Calculated properties

HfTa₃O₈ [Cmmm, #65] by SevenNet-l3i5 (machine-learned potential) -> formation energy from the elements -2.6 eV per atom
Zr6BSn2 [P-62m] by PET-OMat-S (machine-learned potential) -> formation energy from the elements -0.5 eV per atom
BaMgTe4 [P21/c] by PET-OMAD-S (machine-learned potential) -> formation energy from the elements -0.8 eV per atom
Ca₄CI₄ [I4/mmm, #139] by SevenNet-0 (machine-learned potential) -> formation energy from the elements -1.1 eV per atom
HfSiC2 [R3m] by r²SCAN+rVV10 (remark: doubtful: it includes the strain energy of another functional's geometry) -> formation energy from the elements -0.2 eV per atom
Cd₂SnSe₂Te [I4/mmm, #139] by MACE-MPA-0 (machine-learned potential) -> formation energy from the elements -0.4 eV per atom
L21 TaRu₂Al by LDA -> formation energy from the elements -0.7 eV per atom
RhNi₃CuAl₅ [P4mm, #99] by PBEsol -> formation energy from the elements -0.7 eV per atom